Within DD-RSH-CAM, a boron dopant on a fluorine site in rhombohedral yttrium oxyfluoride (space group R-3m) is found to have a shortest B–Y bond length, q = -4 of 2.23 Å and a magnitude of the B displacement from its lattice site for defect charge -4 of 0.01 Å.